Calculated properties

Formula; Symmetry; System; Method; Result
Au2Ba3; R-3c, no. 167; 197Au nuclear gamma resonance (NGR) spectrum; DFT (r2SCAN); "Mössbauer quadrupole splitting of gold 0.12 mm/s; main component Vzz of the EFG tensor at Au 1.11 ×10²¹ V/m²; EFG asymmetry (Au) 0.00"
ZrPd3Au2; Cmmm; 197Au Mössbauer spectrum; DFT (r2SCAN); "Mössbauer quadrupole splitting of gold -1.12 mm/s; main component Vzz of the EFG tensor at Au -10.6 ×10²¹ V/m²; EFG asymmetry (Au) 0.01"
AuKP2; C2/c, no. 15; 197Au nuclear gamma resonance (NGR) spectrum; DFT (r2SCAN); "Mössbauer quadrupole splitting of gold -7.73 mm/s; main component Vzz of the EFG tensor at Au -72.9 ×10²¹ V/m²; EFG asymmetry (Au) 0.01"
IrCuBa2O6; I4/mmm, no. 139; 193Ir nuclear gamma resonance (NGR) spectrum; DFT (r2SCAN); "Mössbauer quadrupole splitting of iridium -2.66 mm/s; main component Vzz of the EFG tensor at Ir -17.2 ×10²¹ V/m²; EFG asymmetry (Ir) 0.00"
Ga2AuIrCa; P4/nmm, no. 129; 197Au nuclear gamma resonance (NGR) spectrum; DFT (r2SCAN); "Mössbauer quadrupole splitting of gold 1.36 mm/s; main component Vzz of the EFG tensor at Au 12.8 ×10²¹ V/m²; EFG asymmetry (Au) 0.00"
Sn3Ir2; P63/mmc, no. 194; 193Ir nuclear gamma resonance (NGR) spectrum; DFT (r2SCAN); "Mössbauer quadrupole splitting of iridium -3.36 mm/s; main component Vzz of the EFG tensor at Ir -21.8 ×10²¹ V/m²; EFG asymmetry (Ir) 0.00"
Al4Pd2Ir; Cmmm, no. 65; 193Ir nuclear gamma resonance (NGR) spectrum; DFT (r2SCAN); "Mössbauer quadrupole splitting of iridium -0.65 mm/s; main component Vzz of the EFG tensor at Ir -3.90 ×10²¹ V/m²; EFG asymmetry (Ir) 0.70"
AlAuTe2; Ibam, no. 72; 197Au nuclear gamma resonance (NGR) spectrum; r2SCAN+rVV10; "Mössbauer quadrupole splitting of gold -4.35 mm/s; main component Vzz of the EFG tensor at Au -40.9 ×10²¹ V/m²; EFG asymmetry (Au) 0.10"
Zn4AuSc5; P4/mmm, no. 123; 197Au nuclear gamma resonance (NGR) spectrum; DFT (r2SCAN); "Mössbauer quadrupole splitting of gold -1.10 mm/s; main component Vzz of the EFG tensor at Au -10.4 ×10²¹ V/m²; EFG asymmetry (Au) 0.00"
Zn2Ir2CaB; P4/mmm, no. 123; 193Ir nuclear gamma resonance (NGR) spectrum; DFT (r2SCAN); "Mössbauer quadrupole splitting of iridium -4.01 mm/s; main component Vzz of the EFG tensor at Ir -24.3 ×10²¹ V/m²; EFG asymmetry (Ir) 0.66"
Au2NiMg; P4/mmm, no. 123; 197Au nuclear gamma resonance (NGR) spectrum; DFT (r2SCAN); "Mössbauer quadrupole splitting of gold -1.49 mm/s; main component Vzz of the EFG tensor at Au -13.1 ×10²¹ V/m²; EFG asymmetry (Au) 0.65"
IrMgGe2; Cmcm, no. 63; 193Ir nuclear gamma resonance (NGR) spectrum; DFT (r2SCAN); "Mössbauer quadrupole splitting of iridium -1.04 mm/s; main component Vzz of the EFG tensor at Ir -6.57 ×10²¹ V/m²; EFG asymmetry (Ir) 0.41"
Ag7Au3Al; P3m1; 197Au Mössbauer spectrum; DFT (r2SCAN); "Mössbauer quadrupole splitting of gold 1.41 mm/s; main component Vzz of the EFG tensor at Au 11.5 ×10²¹ V/m²; EFG asymmetry (Au) 1"
Hf2Ni2Ir; P4/mbm; 193Ir Mössbauer spectrum; DFT (r2SCAN); "Mössbauer quadrupole splitting of iridium 3.05 mm/s; main component Vzz of the EFG tensor at Ir 19.8 ×10²¹ V/m²; EFG asymmetry (Ir) 0.00"
Zn4AuBa2Ge3; P-4m2, no. 115; 197Au nuclear gamma resonance (NGR) spectrum; DFT (r2SCAN); "Mössbauer quadrupole splitting of gold 2.98 mm/s; main component Vzz of the EFG tensor at Au 28.1 ×10²¹ V/m²; EFG asymmetry (Au) 0.00"
AuFr5PoO2; P4/mmm, no. 123; 197Au nuclear gamma resonance (NGR) spectrum; r2SCAN+rVV10; "Mössbauer quadrupole splitting of gold -6.50 mm/s; main component Vzz of the EFG tensor at Au -61.3 ×10²¹ V/m²; EFG asymmetry (Au) 0.00"
IrPd5Se12; C2/m, no. 12; 193Ir nuclear gamma resonance (NGR) spectrum; r2SCAN+rVV10; "Mössbauer quadrupole splitting of iridium 1.84 mm/s; main component Vzz of the EFG tensor at Ir 11.9 ×10²¹ V/m²; EFG asymmetry (Ir) 0.01"
AuNiV6; Pm-3, no. 200; 197Au nuclear gamma resonance (NGR) spectrum; DFT (r2SCAN); "Mössbauer quadrupole splitting of gold 0.01 mm/s; main component Vzz of the EFG tensor at Au 0.086 ×10²¹ V/m²; EFG asymmetry (Au) 0.00"
Ir2Rh3Mn2; C2/m, no. 12; 193Ir nuclear gamma resonance (NGR) spectrum; DFT (r2SCAN); "Mössbauer quadrupole splitting of iridium 0.21 mm/s; main component Vzz of the EFG tensor at Ir 1.30 ×10²¹ V/m²; EFG asymmetry (Ir) 0.50"
Au2AgCu5; Pbam, no. 55; 197Au nuclear gamma resonance (NGR) spectrum; DFT (r2SCAN); Mössbauer quadrupole splitting of gold 0.14 mm/s
AuPd3La2As4; P-4m2, no. 115; 197Au nuclear gamma resonance (NGR) spectrum; DFT (r2SCAN); "Mössbauer quadrupole splitting of gold -0.12 mm/s; main component Vzz of the EFG tensor at Au -1.09 ×10²¹ V/m²; EFG asymmetry (Au) 0.00"
IrRhNiV; Pmmm, no. 47; 193Ir nuclear gamma resonance (NGR) spectrum; DFT (r2SCAN); "Mössbauer quadrupole splitting of iridium 1.75 mm/s; main component Vzz of the EFG tensor at Ir 11.0 ×10²¹ V/m²; EFG asymmetry (Ir) 0.48"
Y2AuGe2; C2/m; 197Au Mössbauer spectrum; DFT (r2SCAN); "Mössbauer quadrupole splitting of gold 1.30 mm/s; main component Vzz of the EFG tensor at Au 12.2 ×10²¹ V/m²; EFG asymmetry (Au) 0.20"
Sn8IrSr2; P4/mmm, no. 123; 193Ir nuclear gamma resonance (NGR) spectrum; DFT (r2SCAN); "Mössbauer quadrupole splitting of iridium 0.43 mm/s; main component Vzz of the EFG tensor at Ir 2.80 ×10²¹ V/m²; EFG asymmetry (Ir) 0.00"
IrNiAgF6; P-31c, no. 163; 193Ir nuclear gamma resonance (NGR) spectrum; DFT (r2SCAN); "Mössbauer quadrupole splitting of iridium -0.53 mm/s; main component Vzz of the EFG tensor at Ir -3.42 ×10²¹ V/m²; EFG asymmetry (Ir) 0.00"
PtIrCaSi2; I-4m2, no. 119; 193Ir nuclear gamma resonance (NGR) spectrum; DFT (r2SCAN); "Mössbauer quadrupole splitting of iridium -1.78 mm/s; main component Vzz of the EFG tensor at Ir -11.5 ×10²¹ V/m²; EFG asymmetry (Ir) 0.00"
IrZnTeO6; P-31c, no. 163; 193Ir nuclear gamma resonance (NGR) spectrum; DFT (r2SCAN); "Mössbauer quadrupole splitting of iridium -3.94 mm/s; main component Vzz of the EFG tensor at Ir -24.4 ×10²¹ V/m²; EFG asymmetry (Ir) 0.54"
AuBi2Sb2; C2/m; 197Au Mössbauer spectrum; r2SCAN+rVV10; "Mössbauer quadrupole splitting of gold 1.12 mm/s; main component Vzz of the EFG tensor at Au 9.17 ×10²¹ V/m²; EFG asymmetry (Au) 1"
FeIr2Si; P4/mmm, no. 123; 193Ir nuclear gamma resonance (NGR) spectrum; DFT (r2SCAN); "Mössbauer quadrupole splitting of iridium 1.08 mm/s; main component Vzz of the EFG tensor at Ir 6.99 ×10²¹ V/m²; EFG asymmetry (Ir) 0.00"
Au2RhBa6; P21/c, no. 14; 197Au nuclear gamma resonance (NGR) spectrum; DFT (r2SCAN); "Mössbauer quadrupole splitting of gold -0.88 mm/s; main component Vzz of the EFG tensor at Au -8.14 ×10²¹ V/m²; EFG asymmetry (Au) 0.35"
SrAu2Ga2Sn; P-3m1; 197Au Mössbauer spectrum; DFT (r2SCAN); "Mössbauer quadrupole splitting of gold 1.61 mm/s; main component Vzz of the EFG tensor at Au 15.1 ×10²¹ V/m²; EFG asymmetry (Au) 0.00"
Ag2AuAlF6; C2/m; 197Au Mössbauer spectrum; DFT (r2SCAN); "Mössbauer quadrupole splitting of gold 1.39 mm/s; main component Vzz of the EFG tensor at Au 11.7 ×10²¹ V/m²; EFG asymmetry (Au) 0.86"